Computed values

Calculations on the (010) surface of LiPd2Ag3 in Cmmm with r²SCAN yield a surface energy σ of 1.2 J/m2.

Calculations on a (10-10) slab of Tb6CoBi2 in P-62m, hexagonal with r²SCAN yield a surface energy σ of 0.8 J/m2.

With r2SCAN+rVV10, we obtain for a (010) slab of TiNbMo in Fmm2, orthorhombic a surface energy σ of 2.6 J/m2.

Calculations on a (211) slab of VCr in Pm-3m, cubic with r²SCAN yield a surface energy σ of 2.8 J/m2.

With r²SCAN, we obtain for a (11-20) slab of Ti6Si2B in P-62m, hexagonal a surface energy σ of 2.4 J/m2.

With r2SCAN+rVV10, we obtain for the (001) surface of In4Sb2Se9 in P21/m a surface energy σ of 0.3 J/m2.

With r²SCAN, we obtain for the (010) surface of MgCd2Te3 in Cc a surface energy σ of 0.3 J/m2.

Calculations on a (110) slab of BaAu2O4 in I41/a, tetragonal with r²SCAN (remark: may be polar) yield a surface energy σ of 1.4 J/m2.